Calculated properties

ωB97M-V//ωB97X-D3(BJ) gives gaseous BMe2(OMe2) (name: (dimethyl ether)dimethylboron) (remark: not checked against measurements) an IE_ad of 4.05 eV.
r²SCAN ΔSCF on r²SCAN+rVV10 geometries predicts that a C atom (in C4H11O2Si; bonded to 3 H and O) of the adsorbed product of the step O-Si(nPr)(OMe)2* + H2O → O-Si(nPr)(OH)(OMe)* + MeOH (earlier: Si(nPr)(OMe)3 binds at O-H and loses OMe as MeOH) on α-cristobalite SiO2(101) with 4.9 single silanols per nm² (coverage 0.61 per nm²) (remark: not checked against measurements; the product may have lower forms) has a core-level C 1s binding-energy shift (relative to C bonded to 3 H and O in gaseous Si(nPr)(OMe)3, a mean over 3 such atoms) of -0.08 eV, an initial-state part of the C 1s shift (relative to C bonded to 3 H and O in gaseous Si(nPr)(OMe)3, a mean over 3 such atoms) of 0.60 eV and a final-state (screening) part of the C 1s shift (relative to C bonded to 3 H and O in gaseous Si(nPr)(OMe)3, a mean over 3 such atoms) of -0.68 eV.
HSE06 + transition-state theory with a kT/h prefactor predicts that a regular silicon–oxygen bond near the interface of SiO2 on the polar faces of Al0.25Ga0.75N (1.4 Å into the amorphous SiO2 from interface 2, the N face, (000-1), of Al0.25Ga0.75N against SiO2, total charge 0, reaction: Si-O + H2 → Si-H + H-O) (remark: one path at one site in one model; the bonds that change differ from those named; the products have a lower arrangement; not checked against measurements) has a log10 of the backward rate constant in s⁻¹, including ZPE correction, at 125 °C of -1.5 and a log10 of the backward rate constant in s⁻¹, including ZPE correction, at 400 °C of 4.6.
DFT-HSE06 predicts that the Zr_Sc–V_O pair in bixbyite O3Sc2 (global-minimum configuration found for each charge state) (remark: not checked against measurements) has a defect relaxation volume in charge state -1 at EF = E_VBM of 4.0 Å³, a ΔV_rel (q = -1, EF = EC) of 2.7 Å³, a (dE_f/dε_∥)_min over orientations, (001) biaxial strain, tension positive, q = -1, EF = E_VBM of -71 meV/%, a (dE_f/dε_∥)_max over orientations, (001) biaxial strain, tension positive, q = -1, EF = E_VBM of -17 meV/%, a strain derivative of the defect formation energy for uniaxial stress along [110] (tensile strain positive), charge state -1, EF at the VBM, minimum over defect orientations of -41 meV/% and a maximum strain derivative of the defect formation energy over orientations, uniaxial tension along [110], charge state -1, Fermi level at the VBM of -5 meV/%.
r²SCAN+rVV10//rev-vdW-DF2 gives Sc(CH3C(O)CHC(CH2)O)(acac) adsorbed on Sc/Si-terminated ScSi(010) (axes c < a < b) (acac: acetylacetonate) (remark: the same calculation in rev-vdW-DF2 missed its lab check) a ΔEf [Sc(s), CH4(g), H2O(g), H2(g) reference] of 2.59 eV.
rev-vdW-DF2//r²SCAN+rVV10 gives Sn(NMe2)4 adsorbed on bare hexagonal La2O3(0001) (coverage 0.83 per nm², intact) (remark: not checked against measurements) an adsorption energy, negative when adsorption is favourable of -1.94 eV.
r²SCAN+rVV10//rev-vdW-DF2 predicts that dissociation of adsorbed RuCl4 into RuCl3* and Cl* on the Ru/Si-terminated (110) surface of CsCl-type RuSi at a Cl precoverage of 6.2 nm⁻² (A = 0.97 nm²) (remark: the same calculation in rev-vdW-DF2 missed its lab check on clean surfaces' barriers; the surface itself rearranges; the layer rearranges into a higher form than its reference, and a lower one may exist; an adsorbed state may be short-lived; the saddle has no imaginary mode on a rigid slab; the search may have missed a lower arrangement of the layer; may be bound too weakly, as this method favours another spin) has an activation energy from the adsorbed reactant of 0.18 eV.
HSE06 ΔSCF on r²SCAN geometries gives an O atom (neighbours Zn at 1.91 Å (which has 4 O), Zn at 1.98 Å (5 O), Zn at 2.05 Å (5 O), In at 2.21 Å (6 O); 3.62 Å from the defect) at an O vacancy holding two H (charge 0; as two H on metals; the missing O was bonded to 2 In and 2 Zn; nearest metals Zn at 1.9 Å, In at 2.2 Å, In at 2.5 Å, Zn at 2.7 Å and Zn at 3.6 Å) in amorphous In-Zn mixed oxide with a molar In-to-Zn ratio of 1:5 (remark: not checked against measurements; a learned potential made the glass) an O 1s core-level binding energy shift relative to the O average in the defect-free film of -0.47 eV.
PBEsol on r²SCAN geometries predicts that vacancy-assisted osmium migration in NTi in Fm-3m, no. 225 (substitutional on the N site, paired with V_N) (remark: not checked against measurements; activation energies built on it missed their lab check) has a barrier to long-range 3D migration of 2.46 eV and a peak energy of the highest impurity–vacancy exchange step, measured from the most strongly bound impurity–vacancy pair of 0.55 eV.
PBEsol ΔSCF on r²SCAN+rVV10 geometries predicts that a C atom (in C10H9Co2O4; bonded to 2 C and 2 Co) of reacted dicobalt hexacarbonyl tert-butylacetylene (split into C10H9Co2O4 (on Ir), 2 × CO (on Ir) and H (on Ir)) on clean Ir(111) (coverage 0.63 × 10¹⁴ cm⁻²) (remark: not checked against measurements; other products may be lower) has a core-level C 1s binding-energy shift (relative to C bonded to 2 C and 2 Co in gaseous CCTBA, after adding the adsorbate-free surface's work function) of -1.22 eV.
ωB97M-V//r²SCAN+rVV10 predicts that the reaction Ni* + 2 F* + Zn(C2H5)2(g) → Ni vacancy + NiF(C2H5)(g) + ZnF(C2H5)(g) at a top Ni atom (originally bonded to 5 F) on NiF2(110) (1.20 nm² cell) (remark: r2SCAN+rVV10 missed its lab check on which materials etch; another spin state is close in energy) has an energy of the overall reaction per atom removed of 5.85 eV.
DFT-PBEsol predicts that polar orthorhombic Hf0.5Zr0.5O2 with Ce substituting for 12.5% of the cations (ε = -2% (biaxial), (111) film, Hf14Zr14Ce4O64 SQS supercell, uniform P reversal along the tetragonal-mediated path) (remark: the same calculation in r2SCAN+rVV10 missed its lab check; real films switch at far lower fields) has a forward intrinsic coercive field (maximum-slope estimate from the switching path) of 6.3 MV/cm and an Ec (intrinsic, max. path slope, backward) of 6.8 MV/cm.
RPBE//rev-vdW-DF2 gives the reaction HfCp2* + H* → Hf(Cp)* + CpH* on Si-terminated HfSi(210) (axes b < c < a) (remark: this method puts whole depositions too far uphill) a reaction energy at infinite separation of the adsorbed species of 0.34 eV.
PBEsol on HSE06 geometries predicts that the C_Al–Ca_Al pair in α-Al2O3 in R-3c, no. 167 (charge -3, spin 1/2, about C1 symmetry, nucleus: O with 1 C at 1.46 Å and 3 Al at 1.88 to 2.07 Å, 1.46 Å from the atom with the most spin) has a ¹⁷O isotropic hyperfine coupling constant of -11.7 MHz, an axial component of the ¹⁷O hyperfine tensor, (A∥ − A_iso)/2 of -9.05 MHz, an e²qQ/h for ¹⁷O of -5.94 MHz and a Voronoi spin population of the atom of 0.054 electrons.
optB88-vdW//rev-vdW-DF2 gives the reaction AlHCl2* → AlHCl* + Cl* on Al-terminated D023-ZrAl3(110) (remark: this method puts whole depositions too far uphill) a reaction energy at infinite separation of the adsorbed species of 0.14 eV.
DFT-HSE06 predicts that In on Hf's site next to interstitial H in monoclinic HfO2 in P21/c (charge +1, spin 1/2, about C1 symmetry, nucleus: In with 6 O at 2.07 to 2.33 Å, part of the defect, 2.51 Å from the atom with the most spin) (remark: the isotropic part lacks core polarization) has a Fermi contact hyperfine parameter a of ¹¹⁵In of -120 MHz and an anisotropic ¹¹⁵In hyperfine interaction constant b (A∥ = a + 2b) of 2.30 MHz.
rev-vdW-DF2 predicts that CH3CH2OH(ads) → CH2CH2OH(ads) + H(ads) on acetylacetonate-covered Rh(111) (1.9 ligands/nm²) (1.57 nm² cell, acac: acetylacetonate) has a length of the breaking C-H bond in the transition state of 1.58 angstrom, a ν‡ (magnitude of the imaginary frequency, fixed slab) of 763 cm^-1, a net charge on the adsorbate at the saddle point (Bader partitioning) of 0.07 e and a zero-point energy correction to the forward activation energy of -0.15 eV.
r²SCAN with a full core hole predicts that an O atom (neighbours Ga at 1.90 Å (which has 4 O), Ga at 1.98 Å (4 O), Ga at 2.01 Å (4 O); 1.87 Å from the defect) at an O vacancy (charge +2; the missing O was bonded to 3 Ga; nearest metals Ga at 1.8 Å, Ga at 1.9 Å, Ga at 3.3 Å, Ga at 3.5 Å and Ga at 3.6 Å) in amorphous In-Ga mixed oxide with a molar In-to-Ga ratio of 1:5 (1 eV broadening applied, energy calibrant: measured ZnO peak) (remark: not checked against measurements; a learned potential made the glass; includes a lasting rearrangement of the glass) has an oxygen K-edge photoabsorption cross section at peak 1 of 4 of 2.12 Mb, a cross section at the 2nd of 4 maxima in the O K-edge NEXAFS of 0.60 Mb, an O K-edge XANES intensity at the top of peak 3 of 4 (as a cross section) of 0.59 Mb and an O K-edge XAS peak cross-section (peak 4 of 4) of 0.50 Mb.
ωB97M-V/SMD//B3LYP-D4 with no outer waters gives [Hg(H2O)6]²⁺ + C6H5N3 ⇌ [Hg(C6H5N3)(H2O)5]²⁺ + H2O in water (ligand, in any protonation state: benzotriazole) (remark: this method missed its lab check; the method's mean absolute error on like measurements is 9.3 log units) a log K for binding at 25 °C of 2.4 and a standard Gibbs free energy of reaction at 25 °C of -13.6 kJ mol⁻¹.
DFT-r2SCAN predicts that an In atom (with a share of the trapped electrons; neighbours O at 2.11, 2.12, 2.17 and 2.20 Å; nearest metal Zn at 2.60 Å; 2.17 Å from the defect) at an O vacancy with one H 3.7 Å away (charge -1; as H on metal; the missing O was bonded to 1 In, 1 Ga and 2 Zn; the metals nearest to the vacant site are Zn at 1.6 Å, In at 2.0 Å, In at 2.2 Å, Zn at 2.3 Å and Ga at 3.0 Å) in amorphous oxide with a metal composition of In:Ga:Zn = 4:2:3 (remark: not checked against measurements; a learned potential made the glass; it may ionize in a larger cell; metals trap two of the electrons, and in HSE06 such forms are almost never as stable as charge +1; without the cell's charged background, about 0.2 eV higher per unit of positive charge; with the core hole its sign may differ) has an In 1s binding energy shift in the initial-state approximation, relative to the In mean in the pristine film of 0.47 eV and an In 1s binding energy shift in the initial-state approximation, relative to the same atom without the defect of 0.35 eV.
one-shot HSE06 on r²SCAN+rVV10 orbitals and geometries gives a freestanding (101)-oriented tetragonal ZrO2 (P42/nmc) thin film with a thickness of 6 cation layers (Miller indices referred to the 3.6 × 3.6 × 5.2 Å cell, unpassivated, 1 Hf_Zr per 45 Å² surface cell, dopants in the second cation layer) (remark: not checked against measurements) a solution energy (taking up monoclinic HfO2 and giving off monoclinic ZrO2) of 0.055 eV per Hf.
PBEsol + non-self-consistent spin-orbit coupling on rescaled r²SCAN geometries gives a free-standing 0.57 nm thick (001) film of PTa in I4_1md, no. 109 (4-atomic-layer asymmetric slab, ordered H adsorption on the Ta-terminated top side at 9 × 10¹⁴ atoms/cm², 300 K, conduction along the high-conductance in-plane <100> axis) (remark: not checked against measurements; the relaxation wasn't fully converged; functionals differ widely on its moments) a conductance per unit width in the ballistic limit of 4.90 G₀/nm, a ballistic conductance per unit area of 0.670 ×10¹⁵ S/m², a ratio of ballistic conductance per cross-sectional area to that of the bulk of 18.8 and a conductivity normalised by its bulk value at the same constant τ of 14.6.
one-shot HSE06 on r²SCAN+rVV10 orbitals and geometries gives a free-standing β-Ga2O3 (001) slab (C2/m phase) with 6 cation layers (NH for O, 2 per face per 37 Å² cell, 2×1 periodicity, orientation indexed to a = 12.2 Å, b = 3.0 Å, c = 5.8 Å) (remark: not checked against measurements; sensitive to the arrangement of H) an IP − IP_bare (each from the bulk valence band edge and averaged over both faces) of -2.60 eV.
LAK on r²SCAN geometries predicts that an In atom (neighbours O at 2.06, 2.09, 2.09, 2.18, 2.40 and 2.53 Å; nearest metal Ga at 2.95 Å; 2.69 Å from the defect) at interstitial H (charge +1; as a hydroxyl; nearest metals Ga at 2.5 Å, In at 2.6 Å, Ga at 2.6 Å, In at 2.7 Å and In at 2.9 Å) in amorphous In-Ga mixed oxide with a molar In-to-Ga ratio of 1:2 (remark: such values missed their lab check, which had only other elements; a learned potential made the glass) has a ¹¹⁵In NMR quadrupolar coupling parameter C_Q of 422 MHz and a η (EFG) of 0.26.
DFT-HSE06 gives near-interface N vacancy in Al2SiO5/GaN(0001) (4.1 Å into GaN from interface 1, Ga-polarity (0001) face of GaN touching Al2SiO5, 4 bonds to Ga) (remark: one site in one model; this method missed its lab check) a Fermi-contact term A_iso for Ga-69, atom of highest spin density, q = 0 of 1047.2 MHz.
PBE0-D3(BJ)//ωB97X-D3(BJ) predicts that W(OH)F5 + H2O → W(OH)2F4 + HF (gas-phase protonolysis) (remark: the same calculation in ωB97M-V missed its lab check on activation energies) has a 298 K activation enthalpy for the singlet channel measured from the separated-reactant asymptote of 58.2 kJ mol⁻¹.
transition-state theory on r²SCAN+rVV10 predicts that the reaction GaMe3 → GaMe2* + Me* (dissociative adsorption) on clean Al(111) (surface supercell of 1.10 nm²) (remark: this method missed its lab check on barriers) has a base-10 logarithm of the per-site rate (s⁻¹, per free site) of barrier crossing from the gas at 1 Torr and 300 °C of 4.2, a base-10 logarithm of the per-site rate (s⁻¹, per free site) of barrier crossing from the gas at 1 Torr and 400 °C of 3.7, a log10 of the rate constant in s⁻¹ from the adsorbed state at 100 °C of 11.7, a log10 of the rate constant in s⁻¹ from the adsorbed state at 200 °C of 11.9, a log10 of the rate constant in s⁻¹ from the adsorbed state at 300 °C of 12.1 and a log10 of the rate constant in s⁻¹ from the adsorbed state at 400 °C of 12.2.
harmonic transition-state theory on RPBE//rev-vdW-DF2 predicts that NH3(a) → NH2(a) + H(a) on Si-terminated TaSi2(10-12) predosed to a coverage of 7.9 N atoms/nm² (A = 1.53 nm²) (remark: the surface itself rearranges; the barrier may be too high, as the path starts above the reactants' lowest state; the layer rearranges into a higher form than its reference, and a lower one may exist; the search may have missed a lower arrangement of the layer; may include a further rebuilding of the surface) has a log10 of the rate constant of the forward reaction in s⁻¹ at 200 °C of -0.1, a log10 of the rate constant of the forward reaction in s⁻¹ at 300 °C of 2.2, a log10 of the rate constant of the forward reaction in s⁻¹ at 400 °C of 3.8 and a common logarithm of the rate constant of the back reaction in s⁻¹ per site, at 300 °C and unit coverages of -5.2.
DFT-r2SCAN predicts that the Na_Cu–H_i pair in cuprite (Cu2O) (q = +1) has a q_Bader(Cu) averaged over 3 atoms 3.2 Å from the defect center of 0.54 e, a Q_O (Bader, single atom at r = 3.2 Å from the defect centre) of -1.13 e, a q_Bader(Cu) averaged over 2 atoms 3.3 Å from the defect center of 0.54 e, a Q_Cu (Bader, single atom at r = 3.7 Å from the defect centre) of 0.46 e, a Q_Cu (Bader, single atom at r = 3.9 Å from the defect centre) of 0.55 e and a Q_Cu (Bader, single atom at r = 4.1 Å from the defect centre) of 0.56 e.
ωB97M-V//ωB97X-D3(BJ) predicts that the silyl-transfer reaction IrCl(CO)3 + Si2Cl6 → Ir(SiCl3)(CO)3 + SiCl4 in the gas phase has an Eckart tunnelling factor κ at 100 °C for the highest TS of 1, an Eckart tunnelling factor κ at 200 °C for the highest TS of 1, an Eckart tunnelling factor κ at 300 °C for the highest TS of 1 and an Eckart tunnelling factor κ at 400 °C for the highest TS of 1.
r²SCAN molecular dynamics gives the recoil ejection of F from the surface of initially bare cubic TaN(100), then modified (added F: 10.4 per nm²) (one trajectory with 6.123 eV imparted along the outward normal to the topmost atom, F, held to the surface by 1 F-Ta bond, 0.77 nm² surface cell at 0 K) a F kinetic energy perpendicular to the surface at 7.21 fs of 4.36 eV, a F kinetic energy perpendicular to the surface at 16.39 fs of 2.39 eV, a F kinetic energy perpendicular to the surface at 28.96 fs of 1.29 eV, a F kinetic energy perpendicular to the surface at 42.3 fs of 0.90 eV and a F kinetic energy perpendicular to the surface at 59.14 fs of 0.72 eV.
DFT-r2SCAN gives AsB in F-43m, no. 216 (relaxed (111)[11-2] shear, constant hydrostatic P = 4 GPa, stress and strain measured from the pressurized state) a volume strain εV under 42% applied shear strain of -2.2 %, a volume strain εV under 45.5% applied shear strain of -2.6 %, a volume strain εV under 49% applied shear strain of -2.8 %, a volume strain εV under 52.5% applied shear strain of -3.1 % and a volume strain εV under 56% applied shear strain of -3.4 %.